Q: What does HSE06@PBE give for HfZrS2Se2 in Cm?
A: The calculated bandgap energy is 1.28 eV.